Calculated properties

C2 Mo1 N2 Ti6 W1 (space group No. 5)
functional: DFT-PBE
average nearest-neighbor distance around W (CN = 3): 2.068 Å
average nearest-neighbor distance around Mo (CN = 3): 2.073 Å